Calculated properties

compound, symmetry, case, theory, remark, result
LuYO4, Cm, "(010) surface, 5.4 Å film", PBEsol, -, surface energy 1.50 J/m²
PtNi3, R-3m, "(11-20) surface, 3.9 Å film", BEEF-vdW, -, work function 4.98 eV
Nb2PtGa3, No. 194, "V(Nb)×, 36-atom cell", LDA, -, density of states within about 0.4 eV of the Fermi level 0.454 states/eV per atom
ordered WS0.5Se1.5, No. 25, "V(S)×, 24-atom cell", HSE06+D3(BJ), -, calculated widest gap near the Fermi level 0.815 eV; calculated gap between filled and empty levels 0.815 eV
La2PtGa(010) slab, No. 11, 10.8 Å film, HSE06, doubtful: it includes the strain energy of another functional's geometry, surface energy 0.91 J/m²
SrNi4Sn2(101) slab, No. 140, 5.5 Å film, PBEsol, -, calculated band gap 0.00 eV
Cr3Pd, No. 223, -, rev-vdW-DF2, -, volume 12.3 Å³ per atom
Mg4SnSe2STe2, Pm, -, HSE03, -, onset of strong absorption (10 per μm) 2.263 eV; reflectance at 589 nm 33.95 %; refractive index at 589 nm 3.784; extinction coefficient at 589 nm 0.179; refractive index at 193 nm 1.978; extinction coefficient at 193 nm 2.197
ordered Cd0.5Hg0.5S0.25Te0.75(11-20) slab, No. 160, 4.5 Å film, PBEsol+D3(BJ), -, electron affinity 3.43 eV
In3Ga2Te3Se2, I4/mmm, "(100) surface, 4.2 Å film", HSE06, -, work function 4.62 eV
Ag3PS4, Pmn21, "Nb substituting for Ag (site 1 of 2), 1 in 12", HSE06, -, lattice constant a 7.630 Å; lattice constant b 7.170 Å; lattice constant c 6.652 Å; mean distance from the doped site to its 4 nearest neighbours 2.313 Å; change in volume per atom 3.429 %
PuZn2, Fd-3m, "W substituting for Pu, 1 in 8", HSE06, -, density of states within about 0.4 eV of the Fermi level 0.502 states/eV per atom; spin polarisation near the Fermi level 9.64 %; net spin moment of the cell 41.31 μB; largest spin moment on one atom 5.366 μB